First-principles data

According to r²SCAN with HSE06's shift, amorphous Ge<sub>34</sub>Sb<sub>36</sub>Te<sub>30</sub> (remark: a learned potential made the glass) has an optical constant n at 1550 nm of 5.415.
At the r²SCAN with HSE06's shift level, amorphous As<sub>16</sub>Sb<sub>50</sub>Te<sub>34</sub> (remark: a learned potential made the glass) shows an optical constant n at 1550 nm of 5.555.
According to r²SCAN with HSE06's shift, amorphous Ge<sub>27</sub>S<sub>30</sub>Se<sub>28</sub>Te<sub>15</sub> (remark: a learned potential made the glass) has an optical constant n at 1550 nm of 2.420.
According to r²SCAN with HSE06's shift, amorphous In17Se83 (remark: a learned potential made the glass) has an optical constant n at 1550 nm of 2.858.
At the r²SCAN with HSE06's shift level, amorphous As22Se78 (remark: a learned potential made the glass) shows an optical constant n at 1550 nm of 2.746.
According to r²SCAN with HSE06's shift, amorphous Ge<sub>8</sub>Se<sub>14</sub>Te<sub>78</sub> (remark: a learned potential made the glass) has an optical constant n at 1550 nm of 4.544.
At the r²SCAN with HSE06's shift level, amorphous As27Ge22Te51 (remark: a learned potential made the glass) shows an optical constant n at 1550 nm of 4.299.
At the r²SCAN with HSE06's shift level, amorphous Ag<sub>13</sub>Ge<sub>10</sub>Si<sub>46</sub>Te<sub>31</sub> (remark: a learned potential made the glass) shows an optical constant n at 1550 nm of 4.435.
At the r²SCAN with HSE06's shift level, amorphous As<sub>39</sub>S<sub>61</sub> (remark: a learned potential made the glass) shows an optical constant n at 1550 nm of 2.416.
At the r²SCAN with HSE06's shift level, amorphous Ge<sub>5</sub>Se<sub>85</sub>Te<sub>10</sub> (remark: a learned potential made the glass) shows an optical constant n at 1550 nm of 2.780.
According to r²SCAN with HSE06's shift, amorphous As<sub>27</sub>In<sub>10</sub>Se<sub>63</sub> (remark: a learned potential made the glass) has an optical constant n at 1550 nm of 2.880.
At the r²SCAN with HSE06's shift level, amorphous Ge<sub>23</sub>Te<sub>77</sub> (remark: a learned potential made the glass) shows an optical constant n at 1550 nm of 4.476.
At the r²SCAN with HSE06's shift level, amorphous Sb33Ge27S40 (remark: a learned potential made the glass) shows an optical constant n at 1550 nm of 3.829.
At the r²SCAN with HSE06's shift level, amorphous Ge39As29Te32 (remark: a learned potential made the glass) shows an optical constant n at 1550 nm of 4.717.
At the r²SCAN with HSE06's shift level, amorphous Sb31Ge11S33Se25 (remark: a learned potential made the glass) shows an optical constant n at 1550 nm of 2.898.
According to r²SCAN with HSE06's shift, amorphous As<sub>13</sub>Se<sub>66</sub>Si<sub>21</sub> (remark: a learned potential made the glass) has an optical constant n at 1550 nm of 2.293.
According to r²SCAN with HSE06's shift, amorphous As<sub>42</sub>Se<sub>19</sub>Te<sub>39</sub> (remark: a learned potential made the glass) has an optical constant n at 1550 nm of 4.073.
According to r²SCAN with HSE06's shift, amorphous As<sub>37</sub>Se<sub>63</sub> (remark: a learned potential made the glass) has an optical constant n at 1550 nm of 2.799.
According to r²SCAN with HSE06's shift, amorphous Sb36Ge31Se33 (remark: a learned potential made the glass) has an optical constant n at 1550 nm of 4.580.
At the r²SCAN with HSE06's shift level, amorphous Ge<sub>23</sub>In<sub>10</sub>Te<sub>67</sub> (remark: a learned potential made the glass) shows an optical constant n at 1550 nm of 4.480.
At the r²SCAN with HSE06's shift level, amorphous In<sub>0.2</sub>Se<sub>0.8</sub> (remark: a learned potential made the glass) shows an optical constant n at 1550 nm of 2.891.
At the r²SCAN with HSE06's shift level, amorphous Ge<sub>44</sub>In<sub>11</sub>Se<sub>27</sub>Te<sub>18</sub> (remark: a learned potential made the glass) shows an optical constant n at 1550 nm of 4.337.
At the r²SCAN with HSE06's shift level, amorphous As<sub>0.3</sub>Se<sub>0.7</sub> (remark: a learned potential made the glass) shows an optical constant n at 1550 nm of 2.810.
According to r²SCAN with HSE06's shift, amorphous Ge<sub>28</sub>Se<sub>39</sub>Te<sub>33</sub> (remark: a learned potential made the glass) has an optical constant n at 1550 nm of 3.176.